Task: estimate the TM result for the (100) face of marcasite-type ruthenium dinitride (6.1-Å-thick slab).
Answer: density of states within about 0.2 eV of the Fermi level 0.832 states/eV per atom

Task: estimate the optPBE-vdW result for the (010) face of monoclinic intermetallic RuRh2Pt6 (space group C2/m) (5.8-Å-thick slab).
Answer: density of states within about 0.2 eV of the Fermi level 1.797 states/eV per atom

Task: estimate the HISS result for the (010) face of orthorhombic hafnium tungsten titanium oxide (HfWTi2O8) (space group Cmmm) (10.0-Å-thick slab).
Answer: density of states within about 0.2 eV of the Fermi level 0.297 states/eV per atom

Q: What does hybrid DFT (HSE06) give for the (010) surface of La2WMoC3 (space group Cm) (5.1 Å film)?
A: The density of states within about 0.2 eV of the Fermi level is 0.274 states/eV per atom.

Q: What does DFT (PBEsol) give for the (110) face of tetragonal intermetallic Y4RuCu3 (space group P4/mmm) (12.0-Å-thick slab)?
A: The density of states within about 0.2 eV of the Fermi level is 0.859 states/eV per atom.

Q: What does hybrid DFT (HSE06) give for the (110) face of tetragonal intermetallic CoPd3 (space group P4/mmm) (3.8-Å-thick slab)?
A: The density of states within about 0.2 eV of the Fermi level is 0.431 states/eV per atom and the largest spin moment on one atom is 2.607 μB.

Q: What does DFT (PBEsol) give for the (110) face of tetragonal intermetallic Zr2TiAu (space group P4/mmm) (6.6-Å-thick slab)?
A: The density of states within about 0.2 eV of the Fermi level is 1.311 states/eV per atom.

Task: estimate the r²SCAN+rVV10 result for the (10-10) face of hexagonal AsGe2Pd6 (space group P-62m) (5.9-Å-thick slab).
Answer: density of states within about 0.2 eV of the Fermi level 0.401 states/eV per atom

Task: estimate the DFT-LDA result for the (110) face of tetragonal intermetallic WIr2Ga (space group P4/mmm) (6.0-Å-thick slab).
Answer: density of states within about 0.2 eV of the Fermi level 0.836 states/eV per atom

Task: estimate the N12 result for tetragonal intermetallic TaRuCu2 (space group I4/mmm).
Answer: density of states within about 0.2 eV of the Fermi level 0.398 states/eV per atom and mean Fermi velocity 4.480 10⁵ m/s

Task: estimate the DFT (PBEsol) result for the (100) surface of Sc2ZnAl2 (space group P4/mbm) (9.8 Å film).
Answer: density of states within about 0.2 eV of the Fermi level 0.890 states/eV per atom

Task: estimate the TASK result for orthorhombic tantalum niobium molybdenum phosphide (TaNbMoP3) (space group Amm2).
Answer: density of states within about 0.2 eV of the Fermi level 0.269 states/eV per atom